[HSE06, as a correction to r2SCAN+rVV10] tetragonal AlBeLiMgTe4(110) surface [I-4], against: water (remark: from the mean of two faces 0.3 eV apart; about 0.5 eV less on a face of like energy): IP (HSE06) = 6.02 eV, electron affinity χ calculated with HSE06 = 3.05 eV
[r2SCAN+rVV10] tetragonal Mg17OsS18 (magnesium osmium sulfide) [P4/mmm]: net magnetic moment μ = 0.00 μB per atom
[DFT-HSE06] monoclinic MnNaO6WY [Pc]: volume = 11.8 Å³/atom
[G0W0 with spin-orbit coupling] Cs2W2O7 [P-1]: computed band gap = 7.46 eV